SnReS2Te2 [Pmn21] / PET-OMAD-S (machine-learned potential) (remark: doubtful: it includes the strain energy of another functional's geometry) / ΔE$_{f}$ -0.10 eV atom⁻¹
TiSi$_{5}$C$_{6}$ [P3m1] / SevenNet-0 (machine-learned potential) / ΔE$_{f}$ -0.28 eV atom⁻¹